First-principles data

compound, space group, theory, G [GPa], Young's modulus of elasticity [GPa]
Ti5AlGeSi8, P-1, r²SCAN, 109, 261
PaCo2Sn, "Fm-3m, No. 225", r²SCAN, 67, 173
NaNiSi2O6, C2/c, r²SCAN, 54, 141
Ba2Sc2(B2O5)(BO3)2, C2/c, r²SCAN, 38, 102